Calculations on gaseous WF2Cl2 (name: dichlorodifluorotungsten) with binary-encounter-Bethe (BEB) theory on G0W0 levels//ωB97X-D3(BJ) (remark: not checked against measurements) yield an electron-impact TICS at 70 eV of 13.5 Å², an electron-impact TICS at 100 eV of 13.5 Å², an electron-impact TICS at 200 eV of 11.1 Å², an electron-impact TICS at 500 eV of 6.73 Å² and an electron-impact TICS at 1000 eV of 4.14 Å².